DFT results

Formula; Space group; Theory; Result
CaRu₂Si₂; #70; r²SCAN; "states at the Fermi level per eV per atom of its element (Ca 3d) 0.066; states at the Fermi level per eV per atom of its element (Ru 4d) 0.30; states at the Fermi level per eV per atom of its element (Si 3p) 0.10"
Cu₅Al₂; #66; r²SCAN; "states at the Fermi level per eV per atom of its element (Cu 3d) 0.097; states at the Fermi level per eV per atom of its element (Al 3p) 0.43"
Ni3Co3Te2O16; Cm; r²SCAN+U; "states at the Fermi level per eV per atom of its element (Ni 3d) 0.32; states at the Fermi level per eV per atom of its element (Co 3d) 0.28; states at the Fermi level per eV per atom of its element (Te 5s) 0.003; states at the Fermi level per eV per atom of its element (Te 5p) 0.020; states at the Fermi level per eV per atom of its element (O 2p) 0.21"
TiTaFeIr; F-43m; r²SCAN; "states at the Fermi level per eV per atom of its element (Ti 3d) 0.68; states at the Fermi level per eV per atom of its element (Ta 5d) 0.64; states at the Fermi level per eV per atom of its element (Fe 3d) 0.37; states at the Fermi level per eV per atom of its element (Ir 5d) 0.33"
PdCu₅Zn₆; #65; r²SCAN; "states at the Fermi level per eV per atom of its element (Pd 4d) 0.17; states at the Fermi level per eV per atom of its element (Cu 3d) 0.074; states at the Fermi level per eV per atom of its element (Zn 3d) 0.007"
Li₄Pd₃Si; #155; r²SCAN; "states at the Fermi level per eV per atom of its element (Pd 4d) 0.20; states at the Fermi level per eV per atom of its element (Si 3p) 0.79"
Na₂Cu₂TiSe₄; #12; r²SCAN; "states at the Fermi level per eV per atom of its element (Cu 3d) 0.089; states at the Fermi level per eV per atom of its element (Ti 3d) 0.36; states at the Fermi level per eV per atom of its element (Se 4p) 0.10"
Y₅Al; #123; r²SCAN; "states at the Fermi level per eV per atom of its element (Y 4d) 0.73; states at the Fermi level per eV per atom of its element (Al 3p) 0.32"
Y₈RuZn₂; #12; r²SCAN; "states at the Fermi level per eV per atom of its element (Y 4d) 0.58; states at the Fermi level per eV per atom of its element (Ru 4d) 0.24; states at the Fermi level per eV per atom of its element (Zn 3d) 0.009"
Dy₂FeGa₈; #123; r²SCAN; "states at the Fermi level per eV per atom of its element (Dy 5d) 0.34; states at the Fermi level per eV per atom of its element (Fe 3d) 0.88; states at the Fermi level per eV per atom of its element (Ga 4s) 0.060; states at the Fermi level per eV per atom of its element (Ga 4p) 0.17"
Zr₆Fe₂Pd; #71; r²SCAN; "states at the Fermi level per eV per atom of its element (Zr 4d) 0.92; states at the Fermi level per eV per atom of its element (Fe 3d) 0.64; states at the Fermi level per eV per atom of its element (Pd 4d) 0.24"
LaPtSn; #189; r²SCAN; "states at the Fermi level per eV per atom of its element (La 5d) 0.32; states at the Fermi level per eV per atom of its element (La 4f) 0.034; states at the Fermi level per eV per atom of its element (Pt 5d) 0.12; states at the Fermi level per eV per atom of its element (Sn 5s) 0.040; states at the Fermi level per eV per atom of its element (Sn 5p) 0.14"